First-principles data

In4PbSn3Te4 (Pm, monoclinic), keeping the In4PbGe3Te4 lattice | HISS | calculated E_gap 0.33 eV
alpha-quartz GeO2 | HSE06 | calculated E_gap 5.53 eV [experiment: band gap = 6.6 eV (hexagonal, quartz type)]